Calculated properties

Y3Fe3Bi in P6_3/m | r2SCAN | quadrupole coupling size (Bi): 335 MHz | highest NQR line (Bi): 55.8 MHz
Cr2MnRu in Pmmm | r2SCAN | quadrupole coupling size (Ru): 20.0 MHz | highest NQR line (Ru): 5.55 MHz
Ca2Al(OH)6Br·2H2O in P-1 | r2SCAN+rVV10 | quadrupole coupling size (Al): 0.498 MHz | highest NQR line (Al): 0.137 MHz | field gradient Vzz (Br): 8.26 ×10²¹ V/m² | field gradient's asymmetry (Br): 0.73 | quadrupole coupling size (Br): 61.7 MHz | highest NQR line (Br): 33.4 MHz
Rb2MgSnSe4 in I-42m | r2SCAN+rVV10 | quadrupole coupling size (Mg): 3.94 MHz | highest NQR line (Mg): 1.18 MHz | field gradient Vzz (Sn): -3.68 ×10²¹ V/m² | field gradient's asymmetry (Sn): 0.00 | field gradient Vzz (Se): 31.5 ×10²¹ V/m² | field gradient's asymmetry (Se): 0.26
LiSrTa2O6(OH) in Ama2 | r2SCAN | quadrupole coupling size (Sr): 13.9 MHz | highest NQR line (Sr): 2.29 MHz | field gradient Vzz (H): 4.12 ×10²¹ V/m² | field gradient's asymmetry (H): 0.02 | quadrupole coupling size (H): 0.285 MHz | highest NQR line (H): 0.215 MHz
Zr4In2BN in P-3m1 | r2SCAN | quadrupole coupling size (B): 0.183 MHz | highest NQR line (B): 0.092 MHz | field gradient Vzz (N): -0.59 ×10²¹ V/m² | field gradient's asymmetry (N): 0.00 | quadrupole coupling size (N): 0.290 MHz | highest NQR line (N): 0.218 MHz
TaNSe in R-3m | r2SCAN+rVV10 | quadrupole coupling size (N): 0.498 MHz | highest NQR line (N): 0.373 MHz | field gradient Vzz (Se): -4.21 ×10²¹ V/m² | field gradient's asymmetry (Se): 0.00
SrSmCuTe3 in Cmcm | r2SCAN+rVV10 | quadrupole coupling size (Cu): 3.32 MHz | highest NQR line (Cu): 1.86 MHz
TiCrB3 in Cmcm | r2SCAN | quadrupole coupling size (Cr): 9.67 MHz | highest NQR line (Cr): 4.99 MHz
SrZnAl in Pnma | r2SCAN | quadrupole coupling size (Zn): 6.32 MHz | highest NQR line (Zn): 1.77 MHz | field gradient Vzz (Al): 1.44 ×10²¹ V/m² | field gradient's asymmetry (Al): 0.28 | quadrupole coupling size (Al): 5.10 MHz | highest NQR line (Al): 1.51 MHz
Sr2La2MgTi3O12 in P2_1/c | r2SCAN | quadrupole coupling size (La): 57.4 MHz | highest NQR line (La): 11.4 MHz | field gradient Vzz (Mg): 1.48 ×10²¹ V/m² | field gradient's asymmetry (Mg): 0.13 | quadrupole coupling size (Mg): 7.13 MHz | highest NQR line (Mg): 2.13 MHz
CaMgPd5P2 in P4/mmm | r2SCAN | quadrupole coupling size (Mg): 0.597 MHz | highest NQR line (Mg): 0.179 MHz | field gradient Vzz (P): 5.16 ×10²¹ V/m² | field gradient's asymmetry (P): 0.00
Sc2HfNb3N6 in C2/m | r2SCAN | quadrupole coupling size (Hf): 473 MHz | highest NQR line (Hf): 99.5 MHz
Tl2GeBrCl3 in I4mm | r2SCAN+rVV10 | quadrupole coupling size (Br): 76.5 MHz | highest NQR line (Br): 38.3 MHz
LaScPd2Ge2 in P-3m1 | r2SCAN | quadrupole coupling size (Sc): 12.0 MHz | highest NQR line (Sc): 2.57 MHz | field gradient Vzz (Pd): 8.28 ×10²¹ V/m² | field gradient's asymmetry (Pd): 0.00 | quadrupole coupling size (Pd): 132 MHz | highest NQR line (Pd): 39.6 MHz
NaBaAsS3 in P2_1/c | r2SCAN+rVV10 | quadrupole coupling size (Ba): 13.8 MHz | highest NQR line (Ba): 6.97 MHz | field gradient Vzz (As): -17.8 ×10²¹ V/m² | field gradient's asymmetry (As): 0.14 | quadrupole coupling size (As): 134 MHz | highest NQR line (As): 67.2 MHz
orthorhombic NaNH2 | r2SCAN | quadrupole coupling size (N): 3.66 MHz | highest NQR line (N): 3.50 MHz | field gradient Vzz (H): 3.81 ×10²¹ V/m² | field gradient's asymmetry (H): 0.11 | quadrupole coupling size (H): 0.263 MHz | highest NQR line (H): 0.205 MHz
La4CuAl3O12 in Im-3m | r2SCAN | quadrupole coupling size (Cu): 0.090 MHz | highest NQR line (Cu): 0.045 MHz | field gradient Vzz (Al): -0.33 ×10²¹ V/m² | field gradient's asymmetry (Al): 0.00 | quadrupole coupling size (Al): 1.16 MHz | highest NQR line (Al): 0.349 MHz
BaSrMgP2 in Cmc2_1 | r2SCAN+rVV10 | quadrupole coupling size (Sr): 49.4 MHz | highest NQR line (Sr): 8.14 MHz | field gradient Vzz (Mg): -0.88 ×10²¹ V/m² | field gradient's asymmetry (Mg): 0.69 | quadrupole coupling size (Mg): 4.26 MHz | highest NQR line (Mg): 1.18 MHz
C14H10Br2Cu2N4 in P2_1/c | r2SCAN+rVV10 | quadrupole coupling size (Br): 90.0 MHz | highest NQR line (Br): 46.6 MHz
CaMnCmTiO6 in Pc | r2SCAN+U | quadrupole coupling size (Mn): 43.9 MHz | highest NQR line (Mn): 12.4 MHz | field gradient Vzz (Ti): -3.99 ×10²¹ V/m² | field gradient's asymmetry (Ti): 0.38 | quadrupole coupling size (Ti): 23.8 MHz | highest NQR line (Ti): 5.04 MHz
SrHF in P4/nmm | r2SCAN | quadrupole coupling size (H): 0.0015 MHz | highest NQR line (H): 0.0011 MHz | field gradient Vzz (F): 0.098 ×10²¹ V/m² | field gradient's asymmetry (F): 0.00
LiHf2VF11 in C2/m | r2SCAN+U | quadrupole coupling size (Hf): 1575 MHz | highest NQR line (Hf): 334 MHz | field gradient Vzz (V): 0.68 ×10²¹ V/m² | field gradient's asymmetry (V): 0.91 | quadrupole coupling size (V): 0.856 MHz | highest NQR line (V): 0.167 MHz
Sr2ScPt3As4 in P-4m2 | r2SCAN | quadrupole coupling size (Sc): 8.92 MHz | highest NQR line (Sc): 1.91 MHz
Sc12Pd6Bi in Im-3 | r2SCAN | quadrupole coupling size (Pd): 302 MHz | highest NQR line (Pd): 82.1 MHz | field gradient Vzz (Bi): 0.00 ×10²¹ V/m²
Ba2LaMoO6 in C2/m | r2SCAN+U | quadrupole coupling size (La): 29.0 MHz | highest NQR line (La): 6.22 MHz | field gradient Vzz (Mo): 6.43 ×10²¹ V/m² | field gradient's asymmetry (Mo): 0.25 | quadrupole coupling size (Mo): 3.42 MHz | highest NQR line (Mo): 1.01 MHz
C7H5CaNO5 in P2_1/c | r2SCAN+rVV10 | quadrupole coupling size (N): 4.30 MHz | highest NQR line (N): 3.49 MHz
Cs2TeI4Br2 in I4/mmm | r2SCAN+rVV10 | quadrupole coupling size (Br): 287 MHz | highest NQR line (Br): 144 MHz
MgCrP2O7 in P-1 | r2SCAN+U | quadrupole coupling size (Cr): 8.17 MHz | highest NQR line (Cr): 4.36 MHz
C16H15N3OS in P-1 | r2SCAN+rVV10 | quadrupole coupling size (S): 37.3 MHz | highest NQR line (S): 19.2 MHz
Sr2NiRh2 in Cmce | r2SCAN | quadrupole coupling size (Ni): 20.0 MHz | highest NQR line (Ni): 11.1 MHz | field gradient Vzz (Rh): 3.75 ×10²¹ V/m² | field gradient's asymmetry (Rh): 0.53
MgMnPt2 in I4/mmm | r2SCAN | quadrupole coupling size (Mn): 16.6 MHz | highest NQR line (Mn): 4.97 MHz